Simulation summary

r²SCAN run on Mn₃Co₄Ga (I4/mmm) finished: bulk elastic modulus = 198 GPa
r²SCAN run on MoNiP (P6̄2m) finished: bulk elastic modulus = 256 GPa